Computed values

We ran r2SCAN meta-GGA on orthorhombic FeHfP(1 0 0) (space group No. 62) (12.4 Å slab) and found that its mean distance to the closest neighbouring atom is 2.353 angstrom, its film thickness (nucleus to nucleus) is 11.84 angstrom and its smallest interatomic separation is 2.129 angstrom.
We ran DFT-LDA on monoclinic Mo2SSe2Te (space group No. 8) (remark: doubtful) and found that its CBM effective mass is 0.59 m0.
We ran DFT (PBEsol) on the (10-10) surface of KRhTe2 (space group P-3m1) (7.1 Å film) and found that its workfunction is 4.1 eV.
When the point defect Pb_{In} (6-fold site) in monoclinic HfIn2Se3 (space group No. 11) (substitution level 1/8) is calculated with DFT-LDA, the ΔE_sub is 0.4 eV.
When a neutral Na-on-Li antisite in NaLiBe2P2 (space group P-3m1) (54-atom cell, from the pure elements) is calculated with mBEEF (remark: doubtful: it includes the strain energy of another functional's geometry), the E_form is 0.4 eV.
We ran r2SCAN-L on the neutral point defect Te_{W} (12-fold site) in a sheet of WSTe (36 atoms per supercell, pure elements as reference) (remark: doubtful: it includes the strain energy of another functional's geometry) and found that its E_form is 5.4 eV.
When a (010) film of Sc3Sb2Te (t_film ≈ 12 Å, surface ∥ parent {110}_cubic, outermost Sb → Bi) is calculated with optB88-vdW, the N(E) within ~0.2 eV of E_F is 0.703 states/eV per atom.
We ran r2SCAN-L on the neutral point defect Mg_{i} in tetragonal Ga4Au3MgSr2 (space group No. 115) (30 atoms per supercell, pure elements as reference) (remark: doubtful: it includes the strain energy of another functional's geometry) and found that its E_form is 2.2 eV.
When the point defect As_{P} in rhombohedral Y2PTe (space group No. 166) (x_As = 14.3%) is calculated with r2SCAN meta-GGA, the N(E) within ~0.4 eV of E_F is 0.351 states/eV per atom.
We ran HISS on the neutral point defect V_{Sc} (15-fold site) in hexagonal Sc5As3 (space group No. 193) (48 atoms/cell) and found that its N(E) within ~0.4 eV of E_F is 0.535 states/eV per atom.
When CsLiMgS2 (space group I-4m2) is calculated with DFT (PBEsol), the minimum optical phonon frequency ω_min at the Γ point (imaginary modes negative) is 60.35 cm^-1.
When the (10-10) surface of VCu2 (space group P6/mmm) (17.9 Å film) is calculated with HSE06 hybrid DFT (remark: doubtful: it includes the strain energy of another functional's geometry), the surface energy is 2.4 J m-2.
We ran HSE06 hybrid DFT on hexagonal AlCo3Nb2(10-10) (space group No. 194) (12.6 Å slab) and found that its workfunction is 4.3 eV.
When V substituting for Al in Co2AlSi2 (space group P-3m1) (1 in 6) is calculated with DFT (PBEsol), the ΔE_sub is 0.7 eV.
We ran vdW-DF3-opt2 on SrCa2Te3 (space group Immm) and found that its transverse sound velocity v_t of the polycrystalline aggregate is 2.330 km/s and its elastic Debye temperature θ_D is 239.6 K.
We ran DFT (PBEsol) on a neutral Cu vacancy (site 2 of 3) in Cu4Te2S (space group P21/m) (28-atom cell, from the pure elements) and found that its E_form is 0.5 eV.
When LaYNi7 (space group R3m) is calculated with r2SCAN meta-GGA, the net spin moment is 0.2 μB/atom.
When trigonal AlGa2Pd2(0001) (space group No. 164) (10.3 Å slab) is calculated with DFT (PBEsol), the N(E) within ~0.2 eV of E_F is 0.308 states/eV per atom.
When tetragonal americium oxychloride(1 0 0) (space group No. 129) (7.9 Å slab) is calculated with DFT (PBEsol) (remark: doubtful), the N(E) within ~0.2 eV of E_F is 1.346 states/eV per atom and the spin polarization around the Fermi energy is 100 %.
When the point defect Zn_{Cu} in cubic GaCu2Ti (space group No. 225) (substitution level 1/16) is calculated with DFT (PBEsol), the N(E) within ~0.4 eV of E_F is 0.458 states/eV per atom.
When rhombohedral Cu5Ni2Co (space group No. 160) is calculated with r2SCAN+rVV10, the net spin moment is 0.4 μB/atom.
We ran LAK on the neutral point defect V_{S} (3-fold site) in monoclinic TiK2S3 (space group No. 15) (24 atoms per supercell, pure elements as reference) (remark: doubtful: it includes the strain energy of another functional's geometry) and found that its E_form is 3.5 eV.
When a (001) film of ZrMgN2 (~11 Å thick ({11-20} of the parent hexagonal lattice), outermost Mg replaced by Ca) is calculated with SCAN+rVV10, the conduction band minimum below the vacuum level is 1.6 eV.
We ran DFT-LDA on tetragonal hafnium monosulfide(1 1 0) (space group No. 109) (13.1 Å slab) and found that its workfunction is 3.0 eV.